DFT-r2SCAN predicts that the V_O-Zn_Al complex in sapphire (Al2O3) (most favourable atomic arrangement for each defect charge) (remark: the supercell may bias an open shell's anisotropy; not checked against measurements) has a slope of the defect formation energy versus biaxial strain in the (001) plane (tensile positive) for charge state 0 of -84 meV/%, a strain derivative of the defect formation energy for uniaxial stress along [100] (tensile strain positive), charge state 0, minimum over defect orientations of -63 meV/% and a maximum ∂E_form/∂ε over orientations, uniaxial tension along [100] with lateral relaxation, charge state 0 of 10 meV/%.